[r²SCAN] O interstitial near the SiO₂/4H-SiC(112̄0) interface, 7.4 Å into 4H-SiC from interface 2, configuration with 1 C + 2 Si neighbours in the +2 state and 4 Si neighbours in the -2 state (remark: one site in one model; its depth differs with its charge; the same calculation in HSE06 missed its lab check): U_eff = E(q+1) + E(q−1) − 2E(q) at q = -1 = -1.84 eV